| formula | space group | method | ΔE$_f$ [eV/atom] |
|---|---|---|---|
| YMo2B6 | Immm | r²SCAN | -0.52 |
| monoclinic C$_6$H$_8$N$_2$S$_4$ | #14 | r²SCAN+rVV10 | 0.03 |